When sodium lithium silicide (NaLiSi2) [Imm2] is calculated with PBE, the calculated energy gap is 0.18 eV.
We ran PBEsol on MgZnSiO4 [Imma] (biaxial ε_∥ = +0.8%, (001) plane) and found that its calculated direct band gap is 2.856 eV.
We ran PET-OMat-S (machine-learned potential) on Ti4SiPd [P-6m2] and found that its lowest zone-center optical phonon frequency (negative if imaginary) is 63.11 cm-1.
We ran PBE on MoVSeTe3 [P3m1] (remark: doubtful) and found that its density of states N(E) averaged over approximately E_F ± 0.2 eV is 0.170 states/eV per atom and its spin polarization near the Fermi level is -35.70 %.
We ran LDA on Ru2Ir [C2/c] and found that its atomic volume is 13.3 Å³/atom.
We ran GLLB-SC on indium aluminum antimonide (InAl5Sb6) [P31m] and found that its m_h* (harmonic average over directions) is 0.217 m_0.
When FeSb (iron monoantimonide) [Cmcm] (biaxial ε_∥ = +0.5%, (001) plane) is calculated with PBEsol, the net magnetization is 0.00 μB per atom.
We ran r2SCAN on magnesium zinc oxide (MgZnO2) [P-6m2] (ε_biax = -1.5% in the (10-10) plane, all other strains zero) and found that its strain energy per atom is 5.400 meV atom⁻¹ and its mean in-plane normal stress in the tension-positive convention is -5.154 GPa.
When SnGe2SiO8 [Pmmm] is calculated with MACE-MPA-0 (machine-learned potential), the K_0 is 211 GPa.
When Ti2GeO [Cmmm] is calculated with PBE, the enthalpy of formation is -1.24 eV per atom.
When 3C-SiC [F-43m] is calculated with PBE, the CBM effective mass is 0.29 m_0. In the lab, it shows an electron mass of 0.32 m_e (3C, conductivity).
When InBNP [P3m1] (at p = 12 GPa) is calculated with PET-OMat-S (machine-learned potential), the lowest zone-center optical phonon frequency (negative if imaginary) is 117.8 cm-1.
We ran PBE on Cr2OSe [P-4m2] (opposite spins on successive (100) layers) (remark: doubtful: it includes the strain energy of another functional's geometry) and found that its total energy with respect to the ferromagnetically initialized calculation is -69.80 meV per Cr atom.
When MoSeTe [Pm] is calculated with PBEsol, the calculated energy gap is 0.00 eV.
When TiNbN2 [I41/amd] is calculated with PBE, the atomic volume is 10.2 Å³/atom.
We ran PBE on ZrMoN2 [C2/m] (+1.6% biaxial strain in the (001) plane) (remark: doubtful: the average over energy may be far from the value at the Fermi level itself, and can even change the other way) and found that its density of states N(E) averaged over approximately E_F ± 0.4 eV is 0.386 states/eV per atom.